Computed values

EAM (force field) gives Fe1 Ni4 Pt2 (R$\bar{3}$m) (under biaxial strain of -1.6% in the (0001) plane) a volume of 12 Å³/atom.